Q: What does HSE06 give for Ge on Si's site next to Mg on Si's site in alpha-quartz SiO2 (space group P3221) (charge -1, spin 1/2, about C1 symmetry, nucleus: Si with 4 O at 1.61 to 1.62 Å, 5.78 Å from the atom with the most spin) (remark: HSE06, which gave the structure, may spread the hole too far; the isotropic part lacks core polarization)?
A: The isotropic part of the ²⁹Si hyperfine tensor is 1.06 MHz and the anisotropic ²⁹Si hyperfine constant b (A∥ = a + 2b) is -0.22 MHz.